Simulation summary

Compound  Symmetry  Case  lab value  Functional  Remark  Result
Fe5Co4Ni intermetallic  P4/mmm  -  -  LDA  -  density of states within about 0.2 eV of the Fermi level 1.053 states/eV per atom; spin polarisation near the Fermi level -72.29 %; largest spin moment on one atom 2.585 μB
LaAlPb intermetallic  I41md  -  -  PET-OMat-S (machine-learned potential)  -  lowest optical phonon at the zone centre (negative if imaginary) -68.92 cm⁻¹
CoNb3S6 (cobalt niobium sulfide)  P6322  -  band gap = 0 eV (metallic, no gap)  TPSS  -  theoretical band gap 0.00 eV
SnGe3Si8  P3m1  -2% uniaxial strain along [0001]  -  SevenNet-l3i5 (machine-learned potential)  -  energy relative to the unstrained cell 3.215 meV/atom; uniaxial stress, positive in tension -2.310 GPa
ScPtSn2  P4/mmm  -  -  MACE-MPA-0 (machine-learned potential)  -  bulk modulus 90 GPa
inverse perovskite PbBa3O  -  -0.8% biaxial strain in the (001) plane  -  PBEsol  -  energy relative to the unstrained cell 1.186 meV/atom; mean in-plane stress, positive in tension -0.714 GPa
NaCuCdTe2  P-4m2  -  -  PBEsol  doubtful: the gap is so narrow that the bands may be inverted  hole mass (harmonic mean over directions) 0.126 m_e
Ge3S4Se2  P-3m1  -  -  PBE+D3(BJ)  -  lowest optical phonon at the zone centre (negative if imaginary) 23.22 cm⁻¹